Formula & Space group & Case & Method & N height above the topmost atom of the film [Å] & Smallest N adatom–Mo nearest-neighbour separation [Å] \\
\hline
MoP & P-6m2, no. 187 & suspended (0001)-oriented film, 3.02 nm in thickness,, 19 atomic layers, Mo-terminated on both sides, ordered N adlayer of 5.5 atoms/nm² on the top surface & DFT (r2SCAN) & 0.94 & 1.94 \\